crystal  space group  system  functional  remark  result  experiment
AgCuIn2S4  I-4  -  DFT-r2SCAN  -  computed band gap 0.44 eV  -
F6Na2Sn  P-31m  -  DFT-r2SCAN  -  density 3.822 g/cc; mean NN distance 2.045 Å; unit-cell parameter a 5.430 Å; unit cell dimension c 4.741 Å; mean Na-site bond distance (CN = 6) 2.277 Å  F6Na2Sn (tetragonal): density 3.64 g/cm³
Sr2PdH4  I4/mmm  -  DFT-PBEsol  -  conduction-band effective mass 0.42 m0  -
GeInS3  C2/m  -  optB86b-vdW  doubtful  m_h* (harmonic average over directions) 0.807 m0  -
AlGaIn2P3Sb  Pm  -  DFT (LDA)  doubtful: it includes the strain energy of another functional's geometry  ΔH_mix relative to Ga3AlSbP3 (Pm) and In3AlSbP3 (Pm) -21.08 meV/atom  -
TiTaCu2  P2/m  -  DFT-HSE06  without LO-TO splitting  ω_max(Γ) 215 cm^-1  -
Cl4H2KTl  I422  -  DFT (LDA)  -  computed minimum vertical band gap 3.688 eV  -
CaSe3  Aea2  -  RPA@r²SCAN  -  ΔH_f -1.04 eV/atom  -
AuPt2Zn3  P4/mmm  at 1.5 GPa  MACE-MPA-0 (machine-learned potential)  -  mean atomic volume 14.9 Å³/atom  -
AsCsNa2  R3m  -  DFT (LDA)  doubtful: it includes the strain energy of another functional's geometry  ΔH_f -0.37 eV/atom  -
K4PdPtS4  Cm  -  r²SCAN-L  -  ΔH_mix relative to K2PtS2 (Cmc21) and K2PdS2 (Cmc21) 0.023 meV/atom  -
EuC2  I4/mmm  +2% biaxial strain in the (001) plane  DFT-PBEsol  -  largest local magnetic moment (spin contribution) 6.520 μ_B; total energy per atom referenced to zero strain 6.087 meV/atom; average in-plane stress (tensile positive) 2.989 GPa  -
CoNiSi2Zr  I-4m2  +2% uniaxial strain along [001]  PET-OMat-S (machine-learned potential)  without LO-TO splitting  ω_max(Γ) 472 cm^-1  -
CoIr3Sb4Te4  R3  -1.2% biaxial strain in the (0001) plane  PET-OMat-S (machine-learned potential)  -  total energy per atom referenced to zero strain 4.801 meV/atom; average in-plane stress (tensile positive) -2.945 GPa  -
ordered CdSe0.6Te0.4  Immm  -  DFT-r2SCAN  -  density of states within about 0.2 eV of the Fermi energy 0.167 states/eV per atom  -
C2TaTi  R3m  -  SevenNet-0 (machine-learned potential)  -  ΔH_f -0.65 eV/atom  -
Si  C2/m  +2% uniaxial strain along [100]  PET-OMat-S (machine-learned potential)  -  mean κ_lat (T = 300 K) 57.34 W/(m·K); lattice thermal conductivity (κ_xx + κ_yy + κ_zz)/3 at 300 K with one isotope per element 59.41 W/(m·K)  unstrained Si (diamond cubic, Fd-3m): thermal conductivity 150 W/(m K) (300 K)
Ba4BiOP  I4mm  -  SevenNet-l3i5 (machine-learned potential)  without LO-TO splitting  ω_max(Γ) 229 cm^-1  -
O2Pb  I4/m  -  r²SCAN+rVV10  doubtful: it includes the strain energy of another functional's geometry  ΔH_f -0.93 eV/atom  O2Pb (plattnerite, P42/mnm): formation enthalpy -277.4 kJ/mol, or -0.9584 eV/atom (298.15 K)
SSe4Sr6Te  C2/m  -  DFT-HSE06  -  computed minimum vertical band gap 3.393 eV  -
BaMgPd2Zn2  P-3m1  -0.5% biaxial strain in the (11-20) plane  WC  -  computed band gap 0.00 eV  -
MgPd5Te  P4/mmm  -  PET-OMat-S (machine-learned potential)  -  G_VRH 43.76 GPa; modulus of elasticity (Hill average) 117.1 GPa; stiffness matrix element C11 160.3 GPa; stiffness matrix element C12 89.27 GPa; stiffness matrix element C13 107.5 GPa; stiffness matrix element C33 156.9 GPa  -
Ti4CuAl3  P4/mmm  -  DFT-PBEsol  -  ΔH_f -0.34 eV/atom  -
AlN2V4Zn  P-6m2  -  TM  doubtful: the cell isn't fully relaxed  mean atomic volume 11.5 Å³/atom  -
RbTe4TlY2  P-6m2  -  PET-OMat-S (machine-learned potential)  -  ΔH_f -1.24 eV/atom  -
BaSrW2O8  I-4m2  -  DFT (LDA)  -  computed minimum vertical band gap 4.550 eV  -
GeMg2Sb4Si  I-4  -  DFT (LDA)  -  mean atomic volume 29.8 Å³/atom  -
Sc3Pt2Ga  Immm  -  DFT-PBEsol  -  mean atomic volume 18.3 Å³/atom  -
Pb8S3Se4Te  R3m  -  DFT-HSE06  -  computed minimum vertical band gap 0.844 eV  -
Cd2MgO3  P-3m1  +1.5% biaxial strain in the (0001) plane  PET-OMat-S (machine-learned potential)  -  mean κ_lat (T = 300 K) 3.723 W/(m·K); κ_L (⊥ c, 300 K) 3.747 W/(m·K); c-axis phonon thermal conductivity κ_ph at T = 300 K 3.673 W/(m·K); lattice thermal conductivity (κ_xx + κ_yy + κ_zz)/3 at 300 K with one isotope per element 3.753 W/(m·K)  -
CsF6Fe  R-3m  -  DFT-HSE06  -  mean atomic volume 18.3 Å³/atom  -
Ni4Ti  I4/m  -  DFT-HSE06  without LO-TO splitting  ω_max(Γ) 243 cm^-1  -